DFT results

apatite-type Ba2La3Si3O12F by HSE06 hybrid DFT => calculated E_gap 6.68 eV
tetragonal ZrCuCd in P4/nmm, no. 129 by r2SCAN meta-GGA => calculated E_gap 0.00 eV
RaGe4O9 in P321 by HSE06 hybrid DFT => calculated E_gap 5.00 eV
monoclinic K16TiSi7Se8S16 in Cm, no. 8 by DD-r²SCANH with spin-orbit coupling => calculated E_gap 4.14 eV